How well do first-principles methods describe apatite-type Ba5Os3O15Cl?

Density: calculated: r2SCAN 6.24 g/cm³ | experiment: 6.29 g/cm³ (apatite)